r2SCAN meta-GGA predicts that a neutral vacant oxygen site in Ag6O8SeSi (I41/amd, #141) (Wyckoff site 16h, x = 0, y = 0.06, z = 0.43, oxygen-rich growth) has an E_form of 0.76 eV. r2SCAN meta-GGA predicts that a neutral vacant vanadium site in CV3Zr3 (Fd-3m, #227) (Wyckoff 32e, x = 0.2, y = 0.2, z = 0.2, vanadium-rich growth conditions) has an E_form of 1.84 eV. r2SCAN meta-GGA gives a neutral vacant tin site in Ruddlesden-Popper O4SnSr2 (I4/mmm, #139) (at the Sn-rich extreme) an E_form of 10.00 eV. r2SCAN meta-GGA predicts that a neutral vacant samarium site in Co2InSm (Pmma, #51) (at the Sm-rich extreme) has an E_form of 2.53 eV. r2SCAN meta-GGA predicts that a neutral vacant copper site in B8CuDy2O16 (P21/c, #14) (at the Cu-rich extreme) has an E_form of 3.81 eV. r2SCAN meta-GGA gives a neutral Ir vacancy in Sr3Ir4Sn13 (Pm-3n) (Ir-rich) (remark: Another defect let the crystal relax to a form that is 3 meV per atom lower, so the crystal may be unstable, though in a metal so small a gain may come from the sampling of k-points) an E_form of 2.05 eV. r2SCAN meta-GGA gives a neutral vacant vanadium site in Ru3V2Zn (P4/mmm, #123) (at the V-rich extreme) an E_form of 2.47 eV. r2SCAN+U predicts that a neutral vacant tellurium site in CrLaO6Te (P-31c, #163) (at the Te-rich extreme) has an E_form of 7.20 eV. r2SCAN meta-GGA predicts that a neutral vacant iridium site in In2Ir (Fddd, #70) (at the Ir-rich extreme) has an E_form of 0.79 eV. r2SCAN meta-GGA gives a neutral vacant actinium site in AcAl3O7Sr (Cmm2, #35) (at the Ac-rich extreme) an E_form of 14.98 eV. r2SCAN meta-GGA gives a neutral vacant arsenic site in beta-As3V4 (4i site at (0.36, 0, 0.02), As-rich conditions) an E_form of 3.36 eV. r2SCAN meta-GGA gives a neutral vacant manganese site in spinel MnSc2Se4 (at the Mn-rich extreme) an E_form of 3.25 eV. r2SCAN meta-GGA predicts that a neutral vacant lutetium site in Lu2O5Ti (Pnma, #62) (4c site (0.14, 0.25, 0.56), under Lu-rich conditions) has an E_form of 13.95 eV. r2SCAN meta-GGA gives a neutral vacant cadmium site in Al4CdP4Se (R3m, #160) (at the Cd-rich extreme) an E_form of 2.64 eV. r2SCAN meta-GGA predicts that a neutral vacant gallium site in Ga2S4Sr (Cccm, #66) (at the Ga-rich extreme) has an E_form of 5.14 eV. r2SCAN meta-GGA gives a neutral vacant barium site in benitoite-type BaO9Si4 (at the Ba-rich extreme) an E_form of 11.19 eV.